Computed values

LaPt₃Al₂ (No. 191)
functional: DFT-r2SCAN
DOS within ~0.2 eV of E_F: 0.321 states/eV per atom
orientationally averaged unscreened plasma frequency: 5.710 eV
free-carrier plasma energy in the ab plane: 3.671 eV
c-axis unscreened plasma energy: 8.419 eV
ρ × λ (directional average): 13.52 10⁻¹⁶ Ω m²
bulk resistivity × MFP, basal plane: 27.91 10⁻¹⁶ Ω m²

NbWCuAl₃ (No. 160)
functional: LAK
DOS within ~0.2 eV of E_F: 0.276 states/eV per atom

IrRh2 (I4/mmm)
functional: PBEsol+SOC
DOS within ~0.2 eV of E_F: 1.153 states/eV per atom

RhCuAl₆ (No. 225)
functional: DFT-r2SCAN
remark: doubtful
DOS within ~0.2 eV of E_F: 0.371 states/eV per atom

Ba2Nb2Se2OF2 (I4/mmm)
functional: DFT (LDA)
remark: doubtful
DOS within ~0.2 eV of E_F: 0.494 states/eV per atom

InGa₃P₂Sb₂ (No. 6), -4.5% uniaxial deformation along [100], cell otherwise fixed
functional: PBEsol+D3(BJ)
DOS within ~0.2 eV of E_F: 0.065 states/eV per atom

ordered Mn₂In₀.₅Al₀.₅ (No. 65)
functional: r²SCAN+rVV10
DOS within ~0.2 eV of E_F: 0.917 states/eV per atom

Ag4HClBr2 (P2/m)
functional: SOGGA
DOS within ~0.2 eV of E_F: 0.028 states/eV per atom

Zr₂TiC (No. 187)
functional: DFT-PBEsol
DOS within ~0.2 eV of E_F: 0.637 states/eV per atom
G_Hill: 59.29 GPa
E_Hill: 153.4 GPa
elastic constant C11: 249.9 GPa
elastic constant C12: 92.18 GPa
elastic constant C13: 62.91 GPa

SrAgZn (No. 44)
functional: AM05
DOS within ~0.2 eV of E_F: 0.595 states/eV per atom

Y₂Si₃ (No. 44)
functional: DFT-r2SCAN
DOS within ~0.2 eV of E_F: 0.292 states/eV per atom
orientationally averaged unscreened plasma frequency: 2.491 eV
ρ × λ (directional average): 36.74 10⁻¹⁶ Ω m²

CaPdAlSi₂ (No. 119)
functional: LAK
DOS within ~0.2 eV of E_F: 0.206 states/eV per atom

A15 Ti₃Au
functional: vdW-DF-C09
DOS within ~0.2 eV of E_F: 0.962 states/eV per atom

Ti₂VSi₂ (No. 127), uniaxial strain ∥ [110]: -0.5%
functional: HISS
DOS within ~0.2 eV of E_F: 0.303 states/eV per atom
energy relative to the unstrained structure: 0.293 meV atom⁻¹
uniaxial stress (tension positive): -1.482 GPa

TiRu₂RhAl₂ (No. 65)
functional: TM
DOS within ~0.2 eV of E_F: 0.392 states/eV per atom

TaVSi₂As₂ (No. 99)
functional: WC
DOS within ~0.2 eV of E_F: 0.271 states/eV per atom

ScGeS (P4/nmm)
functional: DFT-PBEsol
DOS within ~0.2 eV of E_F: 0.317 states/eV per atom
orientationally averaged unscreened plasma frequency: 5.656 eV
free-carrier plasma energy in the ab plane: 6.823 eV
c-axis unscreened plasma energy: 1.693 eV
ρ × λ (directional average): 14.47 10⁻¹⁶ Ω m²
bulk resistivity × MFP, basal plane: 10.26 10⁻¹⁶ Ω m²

Ta4AlW5 (P4/mmm), -1% biaxial strain in the (001) plane
functional: DFT-r2SCAN
DOS within ~0.2 eV of E_F: 0.676 states/eV per atom
energy relative to the unstrained structure: 4.121 meV atom⁻¹
average in-plane stress (tensile positive): -3.851 GPa

IrPdSi₂ (No. 26)
functional: TM
DOS within ~0.2 eV of E_F: 0.226 states/eV per atom

A15 triniobium germanide, uniaxial strain ∥ [110]: +1.5%
functional: DFT (LDA)
DOS within ~0.2 eV of E_F: 1.337 states/eV per atom
energy relative to the unstrained structure: 1.448 meV atom⁻¹
uniaxial stress (tension positive): 2.595 GPa

tantalum monoboride (No. 63), +0.8% (001) biaxial strain
functional: DFT-PBEsol
DOS within ~0.2 eV of E_F: 0.218 states/eV per atom
mean Fermi speed: 6.480 10⁵ m/s
energy relative to the unstrained structure: 2.737 meV atom⁻¹
average in-plane stress (tensile positive): 4.793 GPa

Mo2N (P-31m), on the lattice of Nb2N
functional: DFT (LDA)
DOS within ~0.2 eV of E_F: 0.673 states/eV per atom

CoPd₅ (No. 65)
functional: DFT-PBEsol
DOS within ~0.2 eV of E_F: 1.417 states/eV per atom
spin polarization P close to the Fermi level: -53.22 %
G_Hill: 76.12 GPa
E_Hill: 203.2 GPa
highest spin moment of any atom: 2.150 μB
Poisson's ratio (Hill): 0.335

V3Cr (P4/mmm)
functional: DFT-r2SCAN
DOS within ~0.2 eV of E_F: 1.409 states/eV per atom
mean Fermi speed: 3.756 10⁵ m/s

WRuRhPt (Pmmm), on the lattice of NbRuRhPt
functional: r²SCAN-L
DOS within ~0.2 eV of E_F: 0.863 states/eV per atom
mean Fermi speed: 3.448 10⁵ m/s

CsCl-type rhodium aluminide, -3% (110) biaxial strain
functional: DFT-HSE06
DOS within ~0.2 eV of E_F: 0.171 states/eV per atom
mean Fermi speed: 7.836 10⁵ m/s
energy relative to the unstrained structure: 34.47 meV atom⁻¹
average in-plane stress (tensile positive): -15.12 GPa

Ta2C (P-31m)
functional: DFT-PBEsol
DOS within ~0.2 eV of E_F: 0.355 states/eV per atom

dititanium nitride (No. 58), cell parameters taken from Zr₂N
functional: rev-vdW-DF2
DOS within ~0.2 eV of E_F: 0.668 states/eV per atom

Ti₂Al (No. 139)
functional: DFT (LDA)
DOS within ~0.2 eV of E_F: 0.679 states/eV per atom
mean Fermi speed: 3.120 10⁵ m/s

Al₅N₂P₂Sb (No. 160), uniaxial strain ∥ [11-20]: +0.75%
functional: DFT-PBEsol
remark: doubtful
DOS within ~0.2 eV of E_F: 0.186 states/eV per atom

TiRuCN (No. 166)
functional: DFT-r2SCAN
DOS within ~0.2 eV of E_F: 0.539 states/eV per atom

MgAgZn (No. 107), cell parameters taken from MgRhZn
functional: DFT-PBEsol
DOS within ~0.2 eV of E_F: 0.244 states/eV per atom
mean Fermi speed: 11.06 10⁵ m/s
orientationally averaged unscreened plasma frequency: 7.784 eV
free-carrier plasma energy in the ab plane: 8.228 eV
c-axis unscreened plasma energy: 6.809 eV
ρ × λ (directional average): 9.975 10⁻¹⁶ Ω m²